r²SCAN molecular dynamics predicts that one impact of a neutral 14.3 eV Xe atom on uncovered Pt(111) substrate (polar angle of incidence 45°, impact parameters of 0.97 Å and 1.34 Å with respect to two first-layer Pt atoms, surface temperature 0 K, depth counted downward from the top host atom) (remark: one trajectory, not a mean) has a slab kinetic energy at 316.6 fs of 2.38 eV.

r²SCAN molecular dynamics predicts that one impact of a neutral 25 eV Ar atom on HfO₂(1̄11) (monoclinic, fluorinated, 18.3 F/nm²) (incident along the normal, aimed at a point 0.1 Å from the highest Hf atom, on a line that passes 0.54 Å from F 1.8 Å above the top and 0.10 Å from Hf at the top, slab at 0 K, depths below the host's highest atom, negative above it) (remark: one trajectory, not a mean) has a slab kinetic energy at 204.3 fs of 8.38 eV.

r²SCAN molecular dynamics predicts that one impact of a neutral 50 eV Ar atom on bare W(110) (incident along the normal, aimed at a point 0.1 Å from the highest W atom, on a line that passes 0.10 Å from W at the top and 1.48 Å from W 2.1 Å below the top, slab at 0 K, depths below the host's highest atom, negative above it) (remark: one trajectory, not a mean) has a slab kinetic energy at 0.8 fs of 0.00 eV, a slab kinetic energy at 5 fs of 0.00 eV, a slab kinetic energy at 9.2 fs of 0.00 eV, a slab kinetic energy at 13.4 fs of 0.00 eV, a slab kinetic energy at 17.7 fs of 0.10 eV and a slab kinetic energy at 21.8 fs of 5.44 eV.

r²SCAN molecular dynamics predicts that one impact of a neutral 50 eV Ar atom on Cl/Si(100)-(2×1) (two Cl per dimer, one on each atom) (incident at 55° from the normal, on a line that passes 1.76 Å from Cl 1.9 Å above the top and 0.50 Å from Cl 1.9 Å above the top, slab at 0 K, depths below the host's highest atom, negative above it) (remark: one trajectory, not a mean) has a slab kinetic energy at 0.8 fs of 0.00 eV, a slab kinetic energy at 5 fs of 0.00 eV, a slab kinetic energy at 9.2 fs of 0.00 eV, a slab kinetic energy at 13.4 fs of 0.06 eV, a slab kinetic energy at 17.8 fs of 0.51 eV and a slab kinetic energy at 22.2 fs of 1.66 eV.